Calculated properties

We ran DFT-PBEsol on SnSrTi2O6 (space group Amm2, no. 38) (remark: without LO-TO splitting) and found that its highest zone-center phonon frequency is 722 cm⁻¹.